Calculated properties

NbW5Mo4 in P4/mmm, (110) surface, 4.5 Å film | r2SCAN meta-GGA | density of states within about 0.2 eV of the Fermi energy 0.964 states/eV per atom
(110)-oriented Zn4Ba3Ge2 surface in C2/m, no. 12, 16.5 Å thick film | DFT (PBEsol) | density of states within about 0.2 eV of the Fermi energy 0.663 states/eV per atom